* SiO2 glass, one NO molecule, in the ring of 8 Si and 8 O forming one cell's limiting constriction, whose centre lies 2.04 Å from the nearest atom of the undistorted network, shortest contact 2.47 Å for N···O: r2SCAN on r2SCAN+rVV10 geometries (remark: not checked against measurements; a learned potential made the glass; the search can miss sites where the gas takes an electron or reacts) E_TS − E_gas for permeation (TS: highest point of the easiest path through the glass, gas: free-gas reference state) 0.84 eV, diffusion energy barrier ΔE_diff (top of the easiest pathway through the glass, with the lowest-energy site as zero) 1.00 eV